Calculated properties

Compound; Space group; System; Theory; Remark; Result
δ3-MoN; -; -; PBEsol; -; mean density of states in a window of roughly ±0.4 eV centred on EF 0.408 states/eV per atom
GaMg2O8Sc3; Cm; -; r²SCAN; -; "a-axis length 17.04 Å; unit-cell edge length b 3.336 Å; lattice parameter c 5.781 Å"
GdNbO4; P2/c; -; HSE06; doubtful: it includes the strain energy of another functional's geometry; formation enthalpy -3.24 eV per atom
(100)-oriented BaClO2Sb surface; Cmcm; 5.8 Å thick film; r2SCAN+D3(BJ); -; ionization energy 6.28 eV
ScGe; Pnma; (001) surface, 8.1 Å film; PET-MAD-S 1.6 (machine-learned potential); -; surface energy σ 1.64 J m-2
ZrTaMo2S8; P-6m2; neutral Mo vacancy, 36-atom cell, from the pure elements; HSE06; doubtful: it includes the strain energy of another functional's geometry; E_f 6.21 eV
Na4TlI5; Immm; (010) surface, 6.6 Å film; HISS+SOC; -; computed VBM–CBM gap 4.17 eV
γ2-Al8Cr5; -; Sn(Al) center (next to 9 Al and 3 Cr), substituted fraction x = 1/16; AM05; doubtful: it includes the strain energy of another functional's geometry; substitution energy E_sub 1.85 eV
(11-20)-oriented PdS2V surface; P-6m2; 6.1 Å thick film; r2SCAN+SOC; doubtful: it includes the strain energy of another functional's geometry; surface energy σ 1.10 J m-2
(100)-oriented H2PdZr2 surface; I4/mmm; 6.3 Å thick film; HSE12s+SOC; -; work function φ 3.95 eV
B4MnTa; P6/mmm; Cr(Mn) center, substituted fraction x = 1/8; SOGGA; -; "mean density of states in a window of roughly ±0.4 eV centred on EF 0.283 states/eV per atom; spin polarization near the Fermi level 7.69 %; total spin magnetic moment of the cell 0.215 μB; maximum spin magnetic moment on a single atom 2.113 μB"
Mo2Sb3; C2/m; Cd(Sb) center (site 3 of 3), substituted fraction x = 1/18; optB88-vdW; doubtful: it includes the strain energy of another functional's geometry; substitution energy E_sub 0.34 eV